Calculated properties

When Ti4FeS8 (space group F-43m) is calculated with DFT-r2SCAN, the density of states N(E) averaged over approximately EF ± 0.4 eV is 0.553 states/eV per atom, the near-EF spin polarization is -61.45 % and the highest spin moment of any atom is 3.056 μB.